Computed values

Formula & Functional & Remark & Dimerisation energy (per dimer, negative if bound) [eV] \\
\hline
gaseous GaF2Cl & r2SCAN+rVV10 & - & -1.84 \\
gaseous InF2Cl & RPBE//r2SCAN+rVV10 & only r2SCAN+rVV10 has a lab check's verdict & -1.44 \\
gaseous AlF(CH3)2 & ωB97M-V//r2SCAN+rVV10 & only r2SCAN+rVV10 has a lab check's verdict & -1.95 \\